DFT results

compound; space group; method; cell volume per atom [Å³ per atom]
Yb₃InC; #221; SevenNet-0 (machine-learned potential); 26